- dissociative (e,2e) ionization of gas-phase Bi(SiH<sub>3</sub>) to Bi⁺ and neutral SiH<sub>3</sub>: CCSD(T)//ωB97X-D3(BJ) (remark: not checked against measurements; an atom's spin-orbit lowering may be too small) thermochemical threshold energy at 0 K 9.15 eV
- amorphous phase of In-Ga-Zn-O with 3:2:1 cation stoichiometry, Ga atom (bonded to 4 O; 3.93 Å from the defect) (the higher in shift of 2 such) at an O vacancy holding one H (charge +1; as H on metal; the missing O was bonded to 3 In and 1 Ga; nearest metals Ga at 2.1 Å, In at 2.2 Å, In at 2.3 Å, In at 2.6 Å and Zn at 3.6 Å): DFT-r2SCAN (remark: not checked against measurements; a learned potential made the glass; without the cell's charged background, about 0.2 eV higher per unit of positive charge; with the core hole its sign may differ) initial-state Ga 1s binding-energy shift (relative to its element's mean in the defect-free film) 0.19 eV, initial-state Ga 1s binding-energy shift (relative to the same atom without the defect) 0.13 eV
- splitting of chemisorbed or physisorbed CH<sub>2</sub>OH into CH<sub>2</sub>* + OH* on aluminum-terminated θ-CuAl<sub>2</sub>(001): rev-vdW-DF2 C-O distance in the transition state (breaking bond) 2.16 Å, magnitude of the transition state's imaginary frequency (rigid slab) 276 cm-1, net Bader charge on the adsorbate in the transition state -1.29 e, zero-point correction to the forward barrier -0.11 eV
- gaseous Sc(SiH3)3, name: tris(silyl)scandium: binary-encounter-Bethe (BEB) theory on Hartree-Fock orbitals with an ωB97M-V threshold (remark: not checked against measurements; Hartree-Fock's electronic state may differ from DFT's) total electron-impact ionization cross section at 10 eV 0.666 Å², total electron-impact ionization cross section at 12 eV 1.84 Å², total electron-impact ionization cross section at 15 eV 4.88 Å², total electron-impact ionization cross section at 20 eV 9.57 Å², total electron-impact ionization cross section at 30 eV 15.3 Å², total electron-impact ionization cross section at 50 eV 18.3 Å²
- Cu atom inserted into amorphous Pd<sub>80</sub>Si<sub>20</sub>, largest interstitial voids as initial sites, relaxed, arithmetic mean over sites: RPBE on r²SCAN geometries (remark: not checked against measurements; a learned potential made the glass; some hops end in hardly any well) solution energy at the easiest hop's saddle (against bulk Cu) 1.14 eV
- atomic Co adsorbed on Co/Si-terminated CoSi(100), A = 1.17 nm²: optB88-vdW//rev-vdW-DF2 (remark: not checked against measurements; at best metastable in rev-vdW-DF2; lies above a mixture of thinner and denser layers in rev-vdW-DF2; may be far too high, as forms that rebuild the surface were set aside) mean formation energy per adsorbate (15.4 per nm², against Co(s)) 0.49 eV
- an isolated pair of neutral Li and Cd atoms, lowest electronic state found, positive if the Cd end is positive: scalar-relativistic r²SCAN dipole moment (0.8 Å apart) -4.03 D, dipole moment (0.9 Å apart) -3.51 D, dipole moment (1 Å apart) -2.98 D, dipole moment (1.1 Å apart) -2.70 D, dipole moment (1.2 Å apart) -2.56 D, dipole moment (1.3 Å apart) -2.49 D
- amorphous InGaZnO4, Ga atom (neighbours O at 1.81, 1.83 and 1.86 Å; H at 1.63 Å; nearest metal Zn at 2.69 Å; 1.63 Å from the defect) at an O vacancy holding one H (charge +1; as H on metal; the missing O was bonded to 1 In, 1 Ga and 1 Zn; nearest metals Zn at 2.0 Å, Ga at 2.0 Å, In at 2.5 Å, Ga at 2.7 Å and Ga at 3.1 Å): DFT-r2SCAN (remark: not checked against measurements; a learned potential made the glass; without the cell's charged background, about 0.2 eV higher per unit of positive charge; with the core hole its sign may differ) initial-state Ga 1s binding-energy shift (relative to its element's mean in the defect-free film) 0.23 eV, initial-state Ga 1s binding-energy shift (relative to the same atom without the defect) 0.41 eV
- H2O adsorbed on GaN(10-10), with one NH2 on each top Ga and one H on each top N, coverage 1.01 per nm², intact: ωB97M-V//r²SCAN+rVV10 (remark: not checked against measurements) adsorption energy (negative if bound) -0.49 eV
- zincblende SiC, beryllium-for-carbon substitution (BeC), defect charge +4, off-center Be resembling an interstitial next to a vacancy, scattering by free carriers excluded, 1e20 defects per cm³: HSE06 (partly with r²SCAN force constants) + T-matrix and Boltzmann transport (remark: the same calculation in r2SCAN missed its lab check on dopants that give free carriers; the defect's scattering is probably a little low; may not be converged in the phonon mesh; from a small supercell, whose images affect the defect strongly) lattice thermal conductivity at 300 K (with only the defect's force-constant change) 231 W/(m K)
- Si [Fd-3m, cubic], As_Si at the 90° Shockley partial, Burgers vector 1/6⟨112⟩, line along ⟨110⟩, glide plane (111), core structure: glide set, with the double-period reconstruction, one defect per 15.4 Å of line: dielectric-dependent r²SCAN hybrid on r²SCAN geometries (remark: the same calculation in r2SCAN missed its lab check) binding energy to the dislocation (positive if they attract, charge +1) 0.15 eV
- breaking of the Si-O bond in a cluster model of SiO<sub>2</sub>, SiF<sub>3</sub>-OSiH<sub>3</sub>, on reaction with HF<sub>2</sub>⁻ in the aqueous phase, with 3 extra explicit water molecules and 1 M etchant, via an associative route: LC-ωPBE-D3(BJ)/SMD//B3LYP-D4 (remark: this method missed its lab check; rough, as its top isn't a saddle) Gibbs energy barrier at 25 °C (largest rise from the reactants or any minimum reached first) 30.7 kJ/mol, log10 of the Eyring rate per bond in s⁻¹ (25 °C, 1 mol/L of etchant) 7.4
- Cu [Fm-3m, cubic], complex of an interstitial O atom and a substitutional S_Cu defect, supercell with 108 lattice sites: DFT-r2SCAN (remark: not checked against measurements; only an order of magnitude, with no vibrational entropy) log10 of the equilibrium pairing constant (the pairs' concentration over the product of the lone atoms', all per host atom, in dilute solution at 100 °C) 4.4, log10 of the equilibrium pairing constant (the pairs' concentration over the product of the lone atoms', all per host atom, in dilute solution at 400 °C) 3.0
- substitutional nitrogen impurity (N_O) in amorphous In-Ga-Zn-O of composition In:Ga:Zn = 2:1:2, threefold O site in the pristine host, with Zn at 1.98 Å and In at 2.08 and 2.09 Å: HISS (remark: a learned potential made the glass; not checked against measurements, and a related check on crystals missed; a single hole may be bound too weakly; one site in one model) effective correlation energy U 0.63 eV
- the gas-phase ion-pair formation e⁻ + HfCp(OMe)2 → HfCp(OMe)⁺ + OCH3⁻ + e⁻: PBE0-D3(BJ)//ωB97X-D3(BJ) (remark: not checked against measurements) thermochemical threshold energy at 0 K 9.33 eV
- surface dissociation step TiCl<sub>3</sub>* + * → TiCl<sub>2</sub>* + Cl* on N/Ti-terminated TiN(100): RPBE//rev-vdW-DF2 activation barrier from the adsorbed reactant 0.93 eV
- Sb5/MoS<sub>2</sub> monolayer, freestanding, with 1 in 16 top S atoms vacant, energetically preferred 3D or upright adsorption geometry: r²SCAN+rVV10 shortest Sb-Sb distance within the cluster 2.83 Å, shortest distance to a surface Mo atom 2.75 Å, net Bader charge on the cluster 0.40 e, net Hirshfeld spin moment on the cluster 0.5 μB, adhesion energy against the free cluster frozen in this shape (positive if bound) 2.65 eV
- the gas-phase reaction [FeCl2]2 → 2 FeCl2: a collision-limit estimate on PBE0-D3(BJ) (remark: not checked against measurements; a ground state's spin is unsure) log10 of an upper bound on the high-pressure rate constant in s⁻¹ (200 °C) 3.0, log10 of an upper bound on the high-pressure rate constant in s⁻¹ (300 °C) 5.7, log10 of an upper bound on the high-pressure rate constant in s⁻¹ (400 °C) 7.5
- AlN, vanadium-for-aluminum substitution, charge q = 0, 2S = 2, n<sub>def</sub> = 1×10²⁰ cm⁻³, direction-averaged: PBEsol (partly with r²SCAN force constants) + T-matrix and Boltzmann transport (remark: the same calculation in r2SCAN missed its lab check; leaves out scattering by the defect's spin or reorientation) reduction of the lattice thermal conductivity at 300 K 46 %, added thermal resistivity at 300 K 2.7 m K/kW
- *CH<sub>3</sub>CH(CH<sub>3</sub>)O → *CH<sub>3</sub>C(CH<sub>3</sub>)O + *H over Ni(111): r²SCAN+rVV10//rev-vdW-DF2 (remark: the same calculation in rev-vdW-DF2 missed its lab check) activation barrier from the adsorbed reactant 0.96 eV
- sinoite (Si<sub>2</sub>N<sub>2</sub>O), oxygen-vacancy pair (ON–VSi), charge -3, atom: O with 2 Si at 1.60 Å, part of the defect: r²SCAN ΔSCF (remark: such values missed their lab check) core-level O 1s binding-energy shift (relative to the perfect crystal) -1.93 eV, initial-state part of the O 1s shift (relative to the perfect crystal) -2.11 eV, final-state (screening) part of the O 1s shift (relative to the perfect crystal) 0.18 eV
- zinc-blende GaP [F-43m], H on P's site, charge +2, H relaxed off the site, no free-carrier scattering: HSE06 (partly with r²SCAN force constants) + T-matrix and Boltzmann transport (remark: the same calculation in r2SCAN missed its lab check on dopants that give free carriers; the defect's scattering is probably a little low; rough, as an atom is too loosely held to be harmonic) threshold defect concentration (lowering the lattice thermal conductivity at 300 K by 10%) 4.9e+17 cm⁻³, threshold defect concentration (lowering the lattice thermal conductivity at 300 K by 50%) 9.9e+18 cm⁻³
- HfCl<sub>4</sub> adsorbed on low-cristobalite SiO<sub>2</sub>(101) with a surface Si–CH<sub>3</sub> density of 4.9 nm⁻², coverage 0.61 × 10¹⁴ cm⁻², molecular state: r²SCAN+rVV10 deformation energy of the surface 0.01 eV, deformation energy of the adsorbate 0.02 eV, interaction energy of the deformed adsorbate and surface -0.35 eV, nonlocal dispersion term of the adsorption energy -0.25 eV, zero-point energy change on adsorption 0.01 eV, highest harmonic wavenumber of the adsorbate 395 cm-1
- monoclinic HfO2 [P21/c], Ti on Hf's site next to a vacancy of O, charge -1, spin 1/2, on the O site with 3 Hf at a mean 2.08 Å, about C1 symmetry, nucleus: Ti with 6 O at 2.04 to 2.41 Å, part of the defect and with the most spin: PBEsol on HSE06 geometries (remark: not checked against measurements) quadrupole coupling eQVzz/h of ⁴⁷Ti -24.3 MHz